formula	space group	case	functional	remark	ΔE_sub [eV]
CdSe	Fm-3m	Cr substituting for Cd, 1 in 27	r²SCAN	-	-0.22
ZrCo3B2	R-3m	Hf substituting for Zr (site 1 of 2), 1 in 6	HSE	-	-0.11
Ca3YAl8	P3m1	Sn on the Al site (site 3 of 4), site fraction 1/24	LDA	doubtful: it includes the strain energy of another functional's geometry	-0.13
ordered In0.8Al0.2As0.2Sb0.8	P1	Ga on the In site (site 4 of 4), site fraction 1/12	GGA-PBEsol	-	-0.09
Pt5S2Se6Te2	P1	Sb substituting for Te (site 1 of 2), 1 in 4	rVV10	-	0.02
Cs2PdS2	Immm	Cl on the S site, site fraction 1/14	r2SCAN+D3(BJ)-ATM	-	-0.13
Cu2Sb-type MnAlGe	-	As on the Al site, site fraction 1/8	HSE	doubtful: it includes the strain energy of another functional's geometry	0.46
SrIrZn2	P63/mmc	Au substituting for Zn, 1 in 16	PET-OMat-S (machine-learned potential)	-	0.03
RbCdCrCl6	P312	Ti on the Cr site, site fraction 1/6	PET-OMat-S (machine-learned potential)	-	-2.06
Y2MnNi4P3	P-4m2	Fe on the Mn site, site fraction 1/4	r2SCAN+rVV10	-	0.19
Ag3PSe4	Pmn2_1	S on the Se site (site 1 of 3), site fraction 1/16	r²SCAN	-	-0.21
TaTi2Sn2Se10	P3m1	As on the Se site (site 9 of 10), site fraction 1/30	r2SCAN+D3(BJ)-ATM+SOC	doubtful: it includes the strain energy of another functional's geometry	1.55
CoSn2	I4/mcm	Ta on the Co site, site fraction 1/8	GGA-PBEsol	-	0.69
Ag5InSn	C2/c	Al on the In site, site fraction 1/4	GGA-PBEsol	-	-0.13
B6C	R-3m	Ge substituting for C, 1 in 8	HSE	doubtful: it includes the strain energy of another functional's geometry	1.58
ordered CdS0.2Te0.8	Cm	P on the Te site (site 2 of 4), site fraction 1/12	r2SCAN+D4	doubtful: it includes the strain energy of another functional's geometry	1.61
MoP2	Cmc2_1	Ti on the Mo site, site fraction 1/12	HSE	doubtful: it includes the strain energy of another functional's geometry	-0.47
alpha-TeO2	-	Ag on the Te site, site fraction 1/16	r2SCAN+rVV10	-	4.52
Pd2NiZn	P4/mmm	Cd on the Zn site, site fraction 1/8	GGA-PBEsol	-	0.76
ordered Mg0.125Cd0.75Zn0.125Se	P-42m	S on the Se site (next to 3 Cd and 1 Mg), site fraction 1/16	rev-vdW-DF2	doubtful: it includes the strain energy of another functional's geometry	-0.32
Li2Sn2Se3	P-1	Ga on the Sn site, site fraction 1/10	PET-MAD-S 1.6 (machine-learned potential)	-	0.63
Ba5CrN5	C2/m	Si on the N site (site 1 of 3), site fraction 1/20	r²SCAN	-	2.43
ordered Hg0.5Zn0.5Se	P-4m2	B on the Zn site, site fraction 1/8	HSE	-	3.49
WAl12	Im-3	Si on the W site, site fraction 1/4	r2SCAN+SOC	-	2.50
Ba4GeP	Fddd	Sb on the Ge site, site fraction 1/4	SevenNet-l3i5 (machine-learned potential)	-	-1.33
IrSF	-	Ni on the Ir site in a sheet, site fraction 1/12	GGA-PBEsol	-	-0.13
D022 VAl3	-	Pd on the Al site (site 1 of 2), site fraction 1/27	PET-MAD-S 1.6 (machine-learned potential)	-	0.27
Tl4PbTe3	I4/mcm	Cl on the Te site (8-fold site), site fraction 1/12	GGA-PBEsol	doubtful	-0.65
NiCo2O4	I41/amd	Au substituting for Ni, 1 in 4	LDA	doubtful: it includes the strain energy of another functional's geometry	2.72
Sc4Ru2GaSn	R-3m	Al on the Ga site, site fraction 1/4	OFR2	doubtful: it includes the strain energy of another functional's geometry	0.25
InGaZnO4	R3m	Ca on the In site, site fraction 1/4	BEEF-vdW	doubtful: it includes the strain energy of another functional's geometry	-1.24
ordered Hf0.75Zr2.25O	R32	S on the O site (next to 3 Hf and 3 Zr), site fraction 1/8	SevenNet-0 (machine-learned potential)	-	2.48